HSE predicts that a substitutional titanium impurity at the boron site (Ti_B) in BN (boron nitride) (space group F-43m, cubic) (charge 0, spin 1/2, about D2d symmetry, nucleus: B with 4 N at 1.52 to 1.58 Å, 2.62 Å from the atom with the most spin, mean of 8 alike) has a quadrupole coupling eQVzz/h of ¹¹B of 0.40 MHz, a field-gradient asymmetry η of 0.34, a net spin on the atom (in its Voronoi cell) of 0.008 electrons, a net s spin on the atom (in its PAW sphere) of 0.002 electrons and a net p spin on the atom (in its PAW sphere) of 0.004 electrons.
r²SCAN on HSE06 geometries predicts that B on Al's site next to S on N's site in wurtzite AlN (space group P63mc) (charge 0, spin 1/2, about Cs symmetry, nucleus: B with 3 N at 1.60 to 1.61 Å, part of the defect and with the most spin) (remark: this charge is never the stable one) has a quadrupole coupling eQVzz/h of ¹¹B of -0.01 MHz and a net spin on the atom (in its Voronoi cell) of 0.477 electrons.
HSE predicts that the boron-hafnium pair (B_Si–Hf_Si) in α-quartz silica (space group P3₂21, trigonal) (charge 0, spin 1/2, about C1 symmetry, nucleus: B with 4 O at 1.40 to 1.49 Å, part of the defect, 1.48 Å from the atom with the most spin) has a quadrupole coupling eQVzz/h of ¹¹B of 1.10 MHz, a field-gradient asymmetry η of 0.56, a net spin on the atom (in its Voronoi cell) of -0.015 electrons, a net s spin on the atom (in its PAW sphere) of -0.005 electrons and a net p spin on the atom (in its PAW sphere) of -0.011 electrons.
r²SCAN on HSE06 geometries gives B on Si's site next to Ti on Si's site in beta-Si3N4 (space group P63/m) (charge 0, spin 1/2, about Cs symmetry, nucleus: B with 4 N at 1.57 to 1.63 Å, part of the defect, 1.63 Å from the atom with the most spin) a quadrupole coupling eQVzz/h of ¹¹B of -0.55 MHz and a net spin on the atom (in its Voronoi cell) of -0.013 electrons.